First-principles data

compound, symmetry, case, functional, result, experiment
tetragonal magnesium titanium oxide Mg2TiO4, No. 91, -, PBEsol, D_calc 3.55 g/cm3; energy relative to the most stable decomposition products 10 meV per atom, density = 3.52 g/cm³ (tetragonal)
FeVO4-II (010) surface, -, -, r2SCAN+U, specific surface energy 0.63 J/m^2, -
tetragonal LiSc2I2Br, No. 139, -, r2SCAN+rVV10, D_calc 4.54 g/cm3; energy relative to the most stable decomposition products 102 meV per atom; cohesive energy of the solid 3.54 eV per atom, -
NiCuZn2, Fm-3m, -, r2SCAN, atomic volume 12.0 Å³ per atom, -
cubic hafnium nickel antimonide Hf3Ni3Sb4, No. 220, -, r2SCAN, enthalpy of formation -0.60 eV per atom, -
monoclinic PdGe15O32, No. 5, -, r2SCANh, atomic volume 9.1 Å³ per atom, -
monoclinic barium strontium beryllium fluoride BaSr3Be4F16, No. 6, -, HSE06, calculated bandgap 9.85 eV, -
La2InGe2, P4/mbm, (201) surface, r2SCAN, E_vac − E_F 3.35 eV, -
hexagonal sodium hafnium nitride NaHf3N4, No. 186, -, r2SCAN, D_calc 10.34 g/cm3; energy relative to the most stable decomposition products 8 meV per atom; cohesive energy of the solid 6.63 eV per atom; DOS at the Fermi level 0.05 per eV per atom, -
hexagonal copper scandium indium oxide Cu3Sc2InO6 (11-20) surface, No. 193, -, r2SCAN, ionisation energy 4.98 eV, -
tetragonal Hf2RuBi2 intermetallic, No. 139, -, r2SCAN, calculated bandgap 0.00 eV, -
monoclinic strontium zirconium oxide Sr4Zr4O11, No. 6, -, "the study of doping limits (r2SCAN, against HSE06's band edges)", "CBM energy minus n-type Fermi-level pinning energy 0.09 eV; Fermi-level limit for hole doping, measured upward from the top of the valence band 0.20 eV", -
orthorhombic lanthanum aluminum telluride La3AlTe6, No. 36, -, r2SCAN, shear modulus G 17 GPa; Young's modulus E 45 GPa, -
CrB-type YSi, -, -, "RPA on RPBE's orbitals, for r2SCAN+rVV10's lowest face", surface formation energy calculated within the random-phase approximation (RPA) 1.31 J/m^2, -
Ta4ReN3, Amm2, (101) surface, r2SCAN, specific surface energy 2.84 J/m^2, -
tetragonal calcium magnesium palladium silicide Ca2MgPd13Si2 (115) surface, No. 99, -, r2SCAN, specific surface energy 1.36 J/m^2, -